- a Se vacancy with added H near the interface of amorphous Al2O3 on monolayer WSe2, 1.6 Å into the monolayer WSe2 from interface 1: HISS (remark: one site in one model; one charge is only metastable; includes a wider rearrangement of the stack; the same calculation in HSE06 missed its lab check) Fermi level at the -1/-2 charge-state crossover, relative to the monolayer WSe2 VBM 1.95 eV